Computed values

We ran r2SCAN on tetragonal KRh₈Sb₅ (P4/mmm) and found that its ⟨γ⟩_Wulff is 0.70 J/m², its area fraction of the dominant facet family in the Wulff shape is 62 %, its particle flatness (Wulff model) is 3.18, its particle elongation (Gibbs–Wulff construction) is 1, its sphericity of the equilibrium crystal shape is 0.74 and its formation energy of a 5-nanometer particle is -0.277 eV/atom. We ran r2SCAN+rVV10 on Na4RuH6 (P4/mnc) (face: (0 0 1)) and found that its ⟨γ⟩_Wulff is 0.58 J/m², its area fraction of the dominant facet family in the Wulff shape is 72 %, its particle flatness (Wulff model) is 1.06, its particle elongation (Gibbs–Wulff construction) is 1, its sphericity of the equilibrium crystal shape is 0.91 and its formation energy of a 5-nanometer particle is -0.267 eV/atom.